Computed values

Calculations on an O atom (of a hydroxyl; neighbours Ga at 1.88 Å (which has 5 O), Ga at 2.08 Å (6 O); H at 0.968 Å; 0.97 Å from the defect) at interstitial H (charge -1; as a hydroxyl; nearest metals Ga at 2.4 Å, Ga at 2.4 Å, Ga at 2.8 Å, Ga at 3.2 Å and Ga at 3.4 Å) in amorphous Ga$_{2}$O$_{3}$ (a-Ga$_{2}$O$_{3}$) with r2SCAN (remark: such values missed their lab check; a learned potential made the glass; metals trap two of the electrons, and in HSE06 such forms are almost never as stable as charge +1; includes a lasting rearrangement of the glass; the sign means little, as η is near 1) yield a quadrupole coupling C_Q of ¹⁷O of 6.71 MHz and a field-gradient asymmetry η of 0.96.

Calculations on an In atom (bonded to 5 O; 3.78 Å from the defect) at an O vacancy (charge 0; the missing O was bonded to 2 In and 1 Zn; nearest metals Zn at 1.7 Å, In at 1.9 Å, In at 2.1 Å, In at 3.3 Å and Zn at 3.5 Å) in a-InGaZnO (In:Ga:Zn = 2:1:3) with HSE06 on r2SCAN geometries (remark: such values missed their lab check, which had only other elements; a learned potential made the glass; it may ionize in a larger cell) yield a quadrupole coupling C_Q of ¹¹⁵In of -173 MHz.

With ωB97X-D3(BJ), we obtain for gaseous Mn(OH)(CO)3 (name: tricarbonyl(hydroxo)manganese) a zero-point energy of 1.062 eV.

Calculations on a contact between two (111) faces of Al$_{3}$Sc in the L12 structure with 11.5 nitrogen atoms per square nanometer in between (aligned leads with parallel close-packed rows, layers given bottom to top) with PBEsol + Landauer transport (remark: the same calculation in r2SCAN missed its lab check on sharp joins of pure metals; an idealized interface) yield a specific resistance of 2.97 fΩ m², a mean electron reflection probability of 61.6 % and a Landauer conductance per area of 0.2078 ×10¹⁵ S/m².